Simulation summary

InRhRuTi in R$\bar{3}$m, rhombohedral, temperature: 300, doping: 20 | r²SCAN | N$_v$*K* for electrons (n = 10²⁰ cm⁻³, T = 300 K) 4.8 | p-type Fermi surface complexity factor N$_v$*K* at 10²⁰ cm⁻³ and 300 K 3.3 | two-signed Seebeck coefficient at 300 K 0 uV/K